{"formula": "orthorhombic Nb1 Pd2 Sc1 Sn2", "sg": "Pmn21", "case": "at 300 K", "xc": "r²SCAN", "lattice contribution to the thermal conductivity along a within one grain of size 100 nm [W m-1 K-1]": 5.7, "lattice thermal conductivity κL of an individual 100 nm crystallite along the b axis [W m-1 K-1]": 4.6, "lattice thermal conductivity κL of an individual 100 nm crystallite along the c axis [W m-1 K-1]": 5.6}
{"formula": "tetragonal In2 Mo1 O6", "sg": "P42/mnm", "case": "at 600 K", "xc": "r²SCAN", "lattice contribution to the thermal conductivity along a within one grain of size 100 nm [W m-1 K-1]": 3.5, "lattice thermal conductivity κL of an individual 100 nm crystallite along the b axis [W m-1 K-1]": 3.5, "lattice thermal conductivity κL of an individual 100 nm crystallite along the c axis [W m-1 K-1]": 3.2}
{"formula": "rhombohedral Ga2 O6 Sn1 Sr1", "sg": "R-3", "case": "at 300 K", "xc": "r²SCAN", "lattice contribution to the thermal conductivity along a within one grain of size 100 nm [W m-1 K-1]": 5.1, "lattice thermal conductivity κL of an individual 100 nm crystallite along the b axis [W m-1 K-1]": 5.1, "lattice thermal conductivity κL of an individual 100 nm crystallite along the c axis [W m-1 K-1]": 2.3}
{"formula": "La2MoO6", "sg": "P21/c", "case": "at 300 K", "xc": "r²SCAN", "lattice contribution to the thermal conductivity along a within one grain of size 100 nm [W m-1 K-1]": 1.4, "lattice thermal conductivity κL of an individual 100 nm crystallite along the b axis [W m-1 K-1]": 1.4, "lattice thermal conductivity κL of an individual 100 nm crystallite along the c axis [W m-1 K-1]": 1.1}
{"formula": "monoclinic O5 Sc2 Se1", "sg": "P21/c", "case": "at 300 K", "xc": "r²SCAN", "lattice contribution to the thermal conductivity along a within one grain of size 100 nm [W m-1 K-1]": 2.6, "lattice thermal conductivity κL of an individual 100 nm crystallite along the b axis [W m-1 K-1]": 2.9, "lattice thermal conductivity κL of an individual 100 nm crystallite along the c axis [W m-1 K-1]": 2.6}
{"formula": "monoclinic As2 P1 Sb1", "sg": "Pm", "case": "at 300 K", "xc": "r²SCAN+rVV10", "remark": "metallic, and in good metals electrons carry most of the heat; the lattice part leaves out scattering by electrons, so may be too high", "lattice contribution to the thermal conductivity along a within one grain of size 100 nm [W m-1 K-1]": 1.5, "lattice thermal conductivity κL of an individual 100 nm crystallite along the b axis [W m-1 K-1]": 10, "lattice thermal conductivity κL of an individual 100 nm crystallite along the c axis [W m-1 K-1]": 2.6}
{"formula": "monoclinic Mo1 N3 Y1", "sg": "P21/m", "case": "at 600 K", "xc": "r²SCAN", "lattice contribution to the thermal conductivity along a within one grain of size 100 nm [W m-1 K-1]": 3.8, "lattice thermal conductivity κL of an individual 100 nm crystallite along the b axis [W m-1 K-1]": 7.7, "lattice thermal conductivity κL of an individual 100 nm crystallite along the c axis [W m-1 K-1]": 3.2}
{"formula": "tetragonal Co1 N2 Sr2", "sg": "I4/mmm", "case": "at 600 K", "xc": "r²SCAN", "lattice contribution to the thermal conductivity along a within one grain of size 100 nm [W m-1 K-1]": 2.6, "lattice thermal conductivity κL of an individual 100 nm crystallite along the b axis [W m-1 K-1]": 2.6, "lattice thermal conductivity κL of an individual 100 nm crystallite along the c axis [W m-1 K-1]": 3.8}
{"formula": "monoclinic Be1 Cu1 Ga1 Se3", "sg": "Cm", "case": "at 600 K", "xc": "r²SCAN", "lattice contribution to the thermal conductivity along a within one grain of size 100 nm [W m-1 K-1]": 2.3, "lattice thermal conductivity κL of an individual 100 nm crystallite along the b axis [W m-1 K-1]": 3.3, "lattice thermal conductivity κL of an individual 100 nm crystallite along the c axis [W m-1 K-1]": 2.1}
{"formula": "monoclinic Au1 Cs1 P1 S2 Se1", "sg": "C2/m", "case": "at 600 K", "xc": "r²SCAN+rVV10", "lattice contribution to the thermal conductivity along a within one grain of size 100 nm [W m-1 K-1]": 0.45, "lattice thermal conductivity κL of an individual 100 nm crystallite along the b axis [W m-1 K-1]": 0.43, "lattice thermal conductivity κL of an individual 100 nm crystallite along the c axis [W m-1 K-1]": 0.83}
{"formula": "monoclinic Ag2 Mn1 Ni1 O4", "sg": "P2/m", "case": "at 300 K", "xc": "r²SCAN+U", "lattice contribution to the thermal conductivity along a within one grain of size 100 nm [W m-1 K-1]": 12, "lattice thermal conductivity κL of an individual 100 nm crystallite along the b axis [W m-1 K-1]": 18, "lattice thermal conductivity κL of an individual 100 nm crystallite along the c axis [W m-1 K-1]": 12}
{"formula": "SrGa2Se4", "sg": "Cccm", "case": "at 600 K", "xc": "r²SCAN+rVV10", "lattice contribution to the thermal conductivity along a within one grain of size 100 nm [W m-1 K-1]": 1.6, "lattice thermal conductivity κL of an individual 100 nm crystallite along the b axis [W m-1 K-1]": 0.87, "lattice thermal conductivity κL of an individual 100 nm crystallite along the c axis [W m-1 K-1]": 0.81}
{"formula": "rhombohedral Ni1 O3 Sn1", "sg": "R3c", "case": "at 600 K", "xc": "r²SCAN+U", "lattice contribution to the thermal conductivity along a within one grain of size 100 nm [W m-1 K-1]": 5.3, "lattice thermal conductivity κL of an individual 100 nm crystallite along the b axis [W m-1 K-1]": 5.3, "lattice thermal conductivity κL of an individual 100 nm crystallite along the c axis [W m-1 K-1]": 5.7}
{"formula": "MgMn2V2O8", "sg": "Amm2", "case": "at 300 K", "xc": "r²SCAN+U", "lattice contribution to the thermal conductivity along a within one grain of size 100 nm [W m-1 K-1]": 2.3, "lattice thermal conductivity κL of an individual 100 nm crystallite along the b axis [W m-1 K-1]": 3.0, "lattice thermal conductivity κL of an individual 100 nm crystallite along the c axis [W m-1 K-1]": 2.3}
{"formula": "YCu2ScTe4", "sg": "P2/m", "case": "at 300 K", "xc": "r²SCAN+rVV10", "lattice contribution to the thermal conductivity along a within one grain of size 100 nm [W m-1 K-1]": 0.93, "lattice thermal conductivity κL of an individual 100 nm crystallite along the b axis [W m-1 K-1]": 1.8, "lattice thermal conductivity κL of an individual 100 nm crystallite along the c axis [W m-1 K-1]": 1.1}
{"formula": "tetragonal Al1 Bi1 Co2 Nb2", "sg": "I-42d", "case": "at 600 K", "xc": "r²SCAN", "lattice contribution to the thermal conductivity along a within one grain of size 100 nm [W m-1 K-1]": 4.3, "lattice thermal conductivity κL of an individual 100 nm crystallite along the b axis [W m-1 K-1]": 4.3, "lattice thermal conductivity κL of an individual 100 nm crystallite along the c axis [W m-1 K-1]": 2.9}